{"formula": "NbW3", "sg": "Cmmm", "xc": "r²SCAN", "cell length a [Å]": 3.192, "b lattice parameter [Å]": 4.523, "c-axis lattice parameter [Å]": 9.072, "crystallographic density Dx [g/cc]": 16.34, "mean nearest-neighbour distance [Å]": 2.739, "minimum nearest-neighbour distance [Å]": 2.730}
{"formula": "hexagonal Sr2TlAsI2", "sg": "P-6m2", "case": "Cd at the Tl position (Cd_Tl), +0.75% biaxial strain in the (0001) plane (indexed on the ordered cell), 1 in 4", "xc": "GGA-PBE", "remark": "doubtful: the moment doesn't fit the electron count, so bands are partly filled on this k-mesh", "total spin moment ms of the cell [μB]": 0.778, "largest on-site spin moment [μB]": 0.126}
{"formula": "ZnSnAsP", "sg": "Cc", "case": "(010) surface, 12.2 Å film", "xc": "r2SCAN+rVV10", "electron affinity χ [eV]": 4.5}
{"formula": "epsilon-Ag3Sn", "sg": "Pmmn", "case": "neutral Ag-on-Sn antisite, 32-atom cell", "xc": "GGA-PBE", "mean radial displacement of the defect's first coordination shell (positive outward) [Å]": -0.044, "largest displacement magnitude among host-lattice atoms [Å]": 0.060}
{"formula": "WSeTe", "sg": "P-3m1", "case": "neutral Te vacancy, 24-atom cell", "xc": "HSE06@PBE", "computed widest band gap in the vicinity of the Fermi level [eV]": 0.836, "computed energy gap between occupied and unoccupied states [eV]": 0.836}
{"formula": "YScN2", "case": "(110) film, about 10 Å thick ({100} on the underlying cubic axes), with Ga for the outermost Y", "xc": "GGA-PBE", "mean nearest-neighbour distance [Å]": 2.163, "thickness d from the bottommost to the topmost atom [Å]": 6.978, "substituent–host nearest-neighbor distance in the film [Å]": 2.059}
{"formula": "tetragonal AlIn4Ga3N8", "sg": "P-4", "xc": "SCAN", "remark": "doubtful: it includes the strain energy of another functional's geometry", "E_mix (ref. In5Ga3N8 and Al5Ga3N8, both P-4) [meV atom⁻¹]": 19.79}
{"formula": "monoclinic Bi4SSe3Te2", "sg": "C2/m", "xc": "PBE+D3(BJ)", "average layer spacing d_avg [Å]": 9.674}
{"formula": "cubic HfOS(001) surface", "sg": "P2_13", "case": "8.4 Å thick film", "xc": "GGA-PBEsol", "electron affinity χ [eV]": 2.9}
{"formula": "monoclinic Ca2Ti2MnO8", "sg": "C2/m", "xc": "PET-OMat-S+D3(BJ) (machine-learned potential)", "vt (polycrystal) [km s⁻¹]": 3.737, "θD from the mean sound velocity [K]": 542.5}
{"formula": "Zn2STe", "sg": "P3m1", "case": "(11-20) surface, 4.0 Å film", "xc": "vdW-DF2", "electron affinity χ [eV]": 3.3}
{"formula": "InGaAl2P4", "sg": "Cm", "case": "(010) surface, 3.9 Å film", "xc": "r²SCAN", "electron affinity χ [eV]": 3.7}
{"formula": "theta-TaN", "sg": "P-6m2", "case": "(11-20) surface, 10.3 Å film", "xc": "r2SCAN+SOC", "workfunction [eV]": 4.6, "experimental value": "TaN (phase not stated): work function 4.3 eV (film, approximate, gate metal)"}
{"formula": "monoclinic Zn3STe2", "sg": "Cm", "xc": "GGA-PBE", "enthalpy of formation [eV atom⁻¹]": -0.5}
{"formula": "monoclinic Li3AlGa2O6(100) surface", "sg": "C2/m", "case": "4.2 Å thick film", "xc": "MACE-MPA-0 (machine-learned potential)", "specific surface energy [J/m2]": 1.9}
{"formula": "trigonal ZrTa2C3(10-10) surface", "sg": "P-3m1", "case": "8.3 Å thick film", "xc": "SCAN", "electronic DOS in a window of about ±0.2 eV centered on the Fermi energy [states/eV per atom]": 0.299}